a free-standing (110) film of 8 cation layers cut from tetragonal (P42/nmc) HfO2 (indexed on a 3.6 × 3.6 × 5.2 Å cell, in-plane lattice relaxed, with areas as cut, bare) was studied in r²SCAN+rVV10 (remark: not checked against measurements), where its average bond length of 2-fold coordinated O at the surface with the lower vacuum level equals 2.02 Å, its average Bader charge of 2-fold cation-coordinated oxygen at the lower-vacuum-level surface equals -1.26 e, its average bond length of 3-fold coordinated O at the surface with the lower vacuum level equals 2.10 Å and its average Bader charge of 3-fold cation-coordinated oxygen at the lower-vacuum-level surface equals -1.32 e.